Computed values

r2SCAN meta-GGA predicts that the rocksalt magnesium selenide(001) surface (Fm3̄m) (13.6 Å thin film) has a mean distance to the closest neighbouring atom of 2.684 Å, a separation of the film's two opposite outermost atomic planes of 11.11 Å and a shortest interatomic distance d_min of 2.612 Å.

GGA-PBE gives the B1 vanadium(IV) carbide(001) surface (16.6 Å thin film) a mean distance to the closest neighbouring atom of 2.032 Å, a separation of the film's two opposite outermost atomic planes of 14.64 Å and a shortest interatomic distance d_min of 1.929 Å.

GGA-PBEsol predicts that the MnP-type nickel monogermanide(001) surface (5.7 Å thin film) has a mean distance to the closest neighbouring atom of 2.316 Å, a separation of the film's two opposite outermost atomic planes of 4.455 Å and a shortest interatomic distance d_min of 2.303 Å.

GGA-PBE predicts that the D023 zirconium trialuminide(100) surface (6.0 Å thin film) has a mean distance to the closest neighbouring atom of 2.840 Å, a separation of the film's two opposite outermost atomic planes of 4.217 Å and a shortest interatomic distance d_min of 2.806 Å.

r2SCAN meta-GGA predicts that the InGa₂AlP₄(010) surface (Cm) (9.8 Å thin film) has a mean distance to the closest neighbouring atom of 2.358 Å, a separation of the film's two opposite outermost atomic planes of 8.470 Å and a shortest interatomic distance d_min of 2.288 Å.

DFT-LDA predicts that a (112̄0) slab of Al₂CO (aluminium monoxycarbide) (P6̄m2) (8.6 Å thin film) has a mean distance to the closest neighbouring atom of 1.920 Å, a separation of the film's two opposite outermost atomic planes of 7.101 Å and a shortest interatomic distance d_min of 1.870 Å.

GGA-PBEsol gives the Li₂Sr₂CTe(100) surface (Pmn2₁) (8.2 Å thin film) a mean distance to the closest neighbouring atom of 2.415 Å, a separation of the film's two opposite outermost atomic planes of 7.905 Å and a shortest interatomic distance d_min of 2.049 Å.

DFT-LDA gives the GaAlNP(112̄0) surface (P3m1) (8.6 Å thin film) a mean distance to the closest neighbouring atom of 2.016 Å, a separation of the film's two opposite outermost atomic planes of 8.172 Å and a shortest interatomic distance d_min of 1.766 Å.

GGA-PBE predicts that the Sc₂AlN₃(001) surface (Immm) (4.6 Å thin film) has a mean distance to the closest neighbouring atom of 2.096 Å, a separation of the film's two opposite outermost atomic planes of 2.915 Å and a shortest interatomic distance d_min of 2.071 Å.

GGA-PBEsol predicts that the V₂RuCoGe₂(100) surface (Pmn2₁) (3.8 Å thin film) has a mean distance to the closest neighbouring atom of 2.319 Å, a separation of the film's two opposite outermost atomic planes of 2.947 Å and a shortest interatomic distance d_min of 2.250 Å.

GGA-PBE predicts that the (11-20) surface of AuCoAs2 (P-3m1) (7.7 Å film) has a mean distance to the closest neighbouring atom of 2.402 Å, a separation of the film's two opposite outermost atomic planes of 5.902 Å and a shortest interatomic distance d_min of 2.293 Å.

GGA-PBEsol predicts that the (10-10) surface of PtSeTe (P-3m1) (13.6 Å film) has a mean distance to the closest neighbouring atom of 2.571 Å, a separation of the film's two opposite outermost atomic planes of 12.23 Å and a shortest interatomic distance d_min of 2.491 Å.